crystal, space group, case, experiment, functional, result
HfWO5, P4/nmm, -, -, hybrid DFT (HSE06), computed direct band gap 4.08 eV; D_calc 7.06 g/cm³; decomposition energy ΔEd (compound minus competing phases) 83 meV per atom
Na2MnTe2, Ibam, -, -, DFT (r2SCAN), ΔHf -0.96 eV atom⁻¹
Hg₂Se₄Sn, #82, -, "density = 7.13 g/cm³ (thiogallate (defect chalcopyrite), calculated from lattice parameters, X-ray)", r2SCAN+rVV10, D_calc 7.05 g/cm³; decomposition energy ΔEd (compound minus competing phases) 12 meV per atom; energy of cohesion 2.57 eV atom⁻¹
AsCrTe₃, #156, -, -, r2SCAN+rVV10, D_calc 6.27 g/cm³; decomposition energy ΔEd (compound minus competing phases) 23 meV per atom; energy of cohesion 3.07 eV atom⁻¹
CdF₂, #166, -, -, r2SCAN+rVV10, net magnetic moment μ 0.00 Bohr magnetons per atom
CaI₆Y₂, #12, -, -, DFT (r2SCAN), ΔHf -1.59 eV atom⁻¹
C₂CsN₃, #5, -, -, r2SCAN+rVV10, B0 27 GPa
NaTaF4, P21/c, -, -, r2SCAN+rVV10, cell volume per atom 13.7 Å3/atom
ZrFe4Si2, Pnnm, -, -, DFT (r2SCAN), ΔHf -0.41 eV atom⁻¹
Ag₂CdI₂Se, #36, -, -, HSE06+D3, ΔHf -0.38 eV atom⁻¹
MoO₅V, #129, -, -, DFT-PBE, D_calc 3.54 g/cm³; decomposition energy ΔEd (compound minus competing phases) 3 meV per atom; energy of cohesion 6.06 eV atom⁻¹
CoNSr, #63, -, -, DFT (r2SCAN), D_calc 4.94 g/cm³; energy of cohesion 4.34 eV atom⁻¹
FeLaNaNbO₆, #4, -, -, r2SCAN+U, D_calc 5.55 g/cm³; decomposition energy ΔEd (compound minus competing phases) -1 meV per atom
BiLiTe₂, #156, -, -, r2SCAN+rVV10, net magnetic moment μ 0.00 Bohr magnetons per atom
Br₄GeNa₂, #65, -, -, r2SCAN+rVV10, ΔHf -1.26 eV atom⁻¹
hexagonal elpasolite Cs2NaAlF6, R-3m, -, -, DFT (r2SCAN), ΔHf -3.44 eV atom⁻¹
LaSe₅U, #59, -, -, DFT (r2SCAN), maximum local magnetic moment 1.97 Bohr magnetons; μ0M 0.00 T; abs(P(EF)) 0.0 %; energy of the lowest non-ferromagnetic order relative to the ferromagnetic state -47 meV per magnetic atom
Al₈BaSrTe₁₄, #1, -, -, r2SCAN+rVV10, net magnetic moment μ 0.00 Bohr magnetons per atom
F₆MnSr, #166, -, -, r2SCAN+U, relative volume change on filling with lithium 23.0 %; average open-circuit voltage (OCV) for Li insertion 4.24 V; mean binding energy of lithium in the interstices 4.24 eV atom⁻¹; ΔE vs. competing phases (Li-filled host) 17 meV per atom; average voltage V_ave on Li uptake 4.24 V
IrSeI, P3m1, -, -, optB86b-vdW, ΔHf -0.10 eV atom⁻¹
CoMn₂NaO₆, #1, -, -, r2SCAN+U, maximum local magnetic moment 2.66 Bohr magnetons; μ0M 0.59 T; energy of the lowest non-ferromagnetic order relative to the ferromagnetic state 0.0 meV per magnetic atom
Ni₇Yb₂, #166, -, -, DFT (r2SCAN), D_calc 10.26 g/cm³; decomposition energy ΔEd (compound minus competing phases) -2 meV per atom; energy of cohesion 4.32 eV atom⁻¹; density of states at the Fermi energy 1.62 per eV per atom
F₆Fe₂Na, #7, -, -, r2SCAN+U, D_calc 3.59 g/cm³; decomposition energy ΔEd (compound minus competing phases) 16 meV per atom
BaSeF, C2/m, -, -, r2SCAN+rVV10, ΔHf -2.95 eV atom⁻¹
Cu₄S₅Sn, #119, -, -, DFT (r2SCAN), cell volume per atom 19.1 Å3/atom
AsCdRb, #194, -, -, hybrid DFT (HSE06), computed VBM–CBM gap 0.48 eV
CsLuS₂, #166, -, -, DFT (r2SCAN), net magnetic moment μ 0.00 Bohr magnetons per atom
Cl₈F₅₅ISn₁₆, #6, -, -, hybrid DFT (HSE06), computed VBM–CBM gap 2.55 eV
CLaRu, #129, no spin, -, DFT-PBE, cell volume per atom 19.7 Å3/atom
CaCoSi, #129, -, -, DFT (r2SCAN), cell volume per atom 18.2 Å3/atom
Co₂Ge, #62, -, -, DFT (r2SCAN), maximum local magnetic moment 1.20 Bohr magnetons; μ0M 0.58 T; abs(P(EF)) 45 %; energy of the lowest non-ferromagnetic order relative to the ferromagnetic state 5 meV per magnetic atom
IrNaO₆Ru, #149, -, -, hybrid DFT (HSE06), computed VBM–CBM gap 1.61 eV